Calculated properties

a-In–Ga–Zn–O with cation ratio In:Ga:Zn = 3:1:1, O atom (neighbours Zn at 1.89 Å (which has 4 O), In at 2.19 Å (6 O), In at 2.21 Å (5 O), In at 2.27 Å (5 O); 3.0 Å from the defect) at an O vacancy (charge 0; the missing O was bonded to 3 In and 1 Zn; nearest metals In at 2.0 Å, In at 2.1 Å, Zn at 2.5 Å, In at 2.7 Å and Zn at 2.9 Å) | LAK with a full core hole on r²SCAN geometries (remark: such values missed their lab check; a learned potential made the glass; it may ionize in a larger cell) | defect-induced shift of the same atom's O K-edge onset -0.84 eV | O K-edge XAS spectral centroid relative to that of the same atom in the absence of the defect 0.04 eV
amorphous indium zinc oxide with an atomic In:Zn ratio of 1:2, O atom (neighbours Zn at 2.07 Å (which has 3 O), Zn at 2.07 Å (4 O), Zn at 2.11 Å (5 O), Zn at 2.13 Å (5 O), Zn at 2.32 Å (5 O); 2.67 Å from the defect) at an O vacancy (charge 0; the missing O was bonded to 4 Zn; nearest metals Zn at 1.4 Å, Zn at 1.6 Å, Zn at 1.7 Å, Zn at 2.3 Å and Zn at 3.1 Å) | r²SCAN with half a core hole (remark: such values missed their lab check; a learned potential made the glass) | defect-induced shift of the same atom's O K-edge onset -0.48 eV | O K-edge XAS spectral centroid relative to that of the same atom in the absence of the defect -0.09 eV
a-In–Ga–Zn–O with cation ratio In:Ga:Zn = 1:3:2, O atom (of those within 4 Å) whose 1s level changes most at an O vacancy (charge 0) | r²SCAN with half a core hole (remark: such values missed their lab check; a learned potential made the glass; some sites include a lasting rearrangement of the glass) | mean shift of the O K-edge absorption onset relative to the same atom in the defect-free structure (32 sites) -0.30 eV | shift in the O K-edge onset energy relative to the same atom in the defect-free structure, lowest value among 32 sites -1.10 eV | O K-edge XANES onset shift vs. the same atom without the defect (max of 32 sites) 0.29 eV | standard deviation (1σ) of the O K-edge absorption onset shift over 32 sites 0.41 eV | O K-edge XANES onset energy shift with respect to the same atom in the defect-free host, averaged over the 10 sites where the absorber is bonded to 2 Ga and 1 Zn -0.27 eV | O K-edge XANES onset energy shift with respect to the same atom in the defect-free host, averaged over the 5 sites where the absorber is bonded to 1 Ga and 3 Zn -0.12 eV
a-In–Ga–Zn–O with cation ratio In:Ga:Zn = 1:4:1, O atom (of a hydroxyl; neighbours Ga at 1.87 Å (which has 4 O), In at 2.25 Å (6 O); H at 0.971 Å; 0.97 Å from the defect) at interstitial H (charge +1; as a hydroxyl; nearest metals Ga at 2.3 Å, In at 2.8 Å, Ga at 3.0 Å, Zn at 3.1 Å and Ga at 3.2 Å) | LAK with a full core hole on r²SCAN geometries (remark: such values missed their lab check; a learned potential made the glass; includes a lasting rearrangement of the glass) | defect-induced shift of the same atom's O K-edge onset 2.28 eV | O K-edge XAS spectral centroid relative to that of the same atom in the absence of the defect 0.39 eV
amorphous In-Ga oxide (In:Ga = 3:1), O atom (neighbours In at 2.02 Å (which has 4 O), In at 2.10 Å (5 O), In at 2.12 Å (6 O); 3.16 Å from the defect) at an O vacancy (charge +2; the missing O was bonded to 2 In and 1 Ga; nearest metals Ga at 2.1 Å, In at 2.5 Å, In at 2.7 Å, In at 3.1 Å and In at 3.2 Å) | r²SCAN with a full core hole (remark: such values missed their lab check; a learned potential made the glass) | defect-induced shift of the same atom's O K-edge onset -0.66 eV | O K-edge XAS spectral centroid relative to that of the same atom in the absence of the defect 0.11 eV
a-In–Ga–Zn–O with cation ratio In:Ga:Zn = 2:3:1, O atom (neighbours Ga at 1.86 Å (which has 4 O), In at 2.04 Å (5 O), In at 2.31 Å (5 O); 1.98 Å from the defect) at an O vacancy (charge +2; the missing O was bonded to 1 In and 2 Ga; nearest metals Ga at 2.2 Å, In at 2.2 Å, Ga at 2.8 Å, Zn at 3.0 Å and In at 3.1 Å) | r²SCAN with a full core hole (remark: such values missed their lab check; a learned potential made the glass) | defect-induced shift of the same atom's O K-edge onset -0.50 eV | O K-edge XAS spectral centroid relative to that of the same atom in the absence of the defect -0.13 eV
amorphous In-Ga-Zn oxide (In:Ga:Zn = 4:1:1), O atom (neighbours Ga at 1.83 Å (which has 4 O), Zn at 1.95 Å (4 O), In at 2.08 Å (6 O); 1.52 Å from the defect) at an O vacancy (charge +2; the missing O was bonded to 2 In and 1 Ga; nearest metals Ga at 2.2 Å, In at 2.3 Å, In at 2.4 Å, Zn at 3.0 Å and In at 3.0 Å) | r²SCAN with half a core hole (remark: such values missed their lab check; a learned potential made the glass; includes a lasting rearrangement of the glass) | defect-induced shift of the same atom's O K-edge onset 0.28 eV | O K-edge XAS spectral centroid relative to that of the same atom in the absence of the defect 0.51 eV
In2O3 in the amorphous state, O atom (of a hydroxyl; neighbours In at 2.17 Å (which has 6 O), In at 2.21 Å (5 O), In at 2.38 Å (6 O); H at 0.971 Å; 0.97 Å from the defect) at interstitial H (charge +1; as a hydroxyl; nearest metals In at 2.7 Å, In at 2.7 Å, In at 2.7 Å, In at 3.2 Å and In at 3.8 Å) | r²SCAN with a full core hole (remark: such values missed their lab check; a learned potential made the glass; the structure isn't a minimum in HSE06) | defect-induced shift of the same atom's O K-edge onset 2.50 eV | O K-edge XAS spectral centroid relative to that of the same atom in the absence of the defect 0.97 eV
amorphous Ga-Zn oxide (Ga:Zn = 1:1), O atom (of a hydroxyl; neighbours Ga at 1.86 Å (which has 4 O), Zn at 1.97 Å (4 O); H at 0.986 Å; 0.99 Å from the defect) at interstitial H (charge +1; as a hydroxyl; nearest metals Ga at 2.4 Å, Zn at 2.4 Å, Ga at 2.7 Å, Ga at 2.7 Å and Zn at 2.9 Å) | LAK with a full core hole on r²SCAN geometries (remark: such values missed their lab check; a learned potential made the glass; includes a lasting rearrangement of the glass) | defect-induced shift of the same atom's O K-edge onset 1.88 eV | O K-edge XAS spectral centroid relative to that of the same atom in the absence of the defect 0.98 eV
amorphous indium zinc oxide with an atomic In:Zn ratio of 5:1, O atom (of a hydroxyl; neighbours In at 2.14 Å (which has 5 O), In at 2.22 Å (6 O), In at 2.33 Å (5 O); H at 1.001 Å; 1.0 Å from the defect) at interstitial H (charge +1; as a hydroxyl; nearest metals In at 2.5 Å, In at 2.6 Å, In at 2.7 Å, In at 2.9 Å and In at 3.0 Å) | r²SCAN with half a core hole (remark: such values missed their lab check; a learned potential made the glass) | defect-induced shift of the same atom's O K-edge onset 2.11 eV | O K-edge XAS spectral centroid relative to that of the same atom in the absence of the defect 1.64 eV